tantalum ditelluride [No. 11] by r2SCAN+D4 -> density 8.83 g/cm3, DOS(EF) 0.519 per eV per atom [measured: TaTe2 (phase not stated): density 9.4 g/cm³ (monoclinic)]
NaPd6Ag [P63/mmc] by r²SCAN -> density 10.32 g/cm3, energy relative to the most stable decomposition products 49 meV/atom, cohesive energy (E_coh) 3.60 eV/atom, DOS(EF) 0.97 per eV per atom
Chevrel-phase Mo3MgSe4 [No. 2] by r2SCAN+rVV10 -> density 6.54 g/cm3, energy relative to the most stable decomposition products 22 meV/atom, cohesive energy (E_coh) 4.60 eV/atom
InYPb2Ca2Te6 [No. 12] by r²SCAN -> density 5.97 g/cm3, energy relative to the most stable decomposition products 40 meV/atom, cohesive energy (E_coh) 3.66 eV/atom